Computed values

InGaZnO4 in a low-density amorphous state at 5.24 g/cm³, O atom (bonded to 2 In and 1 Ga; 2.81 Å from the defect) at an O vacancy holding one H (charge +1; as H on metal; the missing O was bonded to 2 Ga and 2 Zn; nearest metals Ga at 1.8 Å, Ga at 1.9 Å, Zn at 2.6 Å, Zn at 3.3 Å and Zn at 3.6 Å)
functional: r2SCAN
remark: such values missed their lab check; a learned potential made the glass
quadrupole coupling C_Q of ¹⁷O: 4.67 MHz
field-gradient asymmetry η: 0.77